Q: What does DFT (r2SCAN) give for RbK2TbV2O8 (P-3m1)?
A: The ρ is 3.91 g/cm^3 and the decomposition energy ΔEd (compound minus competing phases) is -3 meV/atom.

Q: What does DFT (r2SCAN) give for Sc2Zr5O13 (P-1)?
A: The ρ is 5.46 g/cm^3, the decomposition energy ΔEd (compound minus competing phases) is 40 meV/atom and the atomization energy per atom is 7.40 eV atom⁻¹.
In experiments on Sc2Zr5O13 (R-3), the density is 5420 kg/m³.

Q: What does DFT (r2SCAN) give for Hf36C (P-3m1) (non-spin-polarized)?
A: The ρ is 13.23 g/cm^3, the atomization energy per atom is 6.52 eV atom⁻¹ and the total DOS at the Fermi energy is 0.61 per eV per atom.

Q: What does r²SCAN+rVV10 give for Zn2NI (Pnma)?
A: The ρ is 5.78 g/cm^3, the decomposition energy ΔEd (compound minus competing phases) is -60 meV/atom and the atomization energy per atom is 2.76 eV atom⁻¹.